Simulation summary

1. Si(100)-(2×1) surface with all dimers doubly occupied by F (one per dimer atom), one impact of a neutral 25 eV F atom, polar angle 0°, aim 0.1 Å from highest Si, trajectory clearing F at 1.5 Å above the top by 0.59 Å and Si at the top by 0.10 Å, T<sub>slab</sub> = 0 K, depth origin at the host's highest atom, positive downward: r2SCAN molecular dynamics (remark: one trajectory, not a mean) ΔE<sub>pot</sub> at 0.6 fs -0.24 eV, ΔE<sub>pot</sub> at 4.5 fs -0.18 eV, ΔE<sub>pot</sub> at 8.5 fs 0.96 eV, ΔE<sub>pot</sub> at 12.8 fs 8.59 eV, ΔE<sub>pot</sub> at 16.9 fs 7.18 eV, ΔE<sub>pot</sub> at 18.7 fs 2.57 eV